Simulation summary

| crystal | space group | theory | result |
|---|---|---|---|
| TiCuGaAl | Pmmm, no. 47 | HSE12s | V/N 14.5 A^3/atom |
| PtSe2 | R-3m | rev-vdW-DF2 | calculated smallest valence-to-conduction band gap at the same k-point 0.623 eV |
| ordered PtI1.25Br0.75 | P1, no. 1 | PET-OMat-S (machine-learned potential) | V/N 37.8 A^3/atom |
| Ni2CuAl3 | P-3m1, no. 164 | MACE-MPA-0 (machine-learned potential) | min. optical phonon freq. at Γ (imag. as negative) 109.5 cm⁻¹ |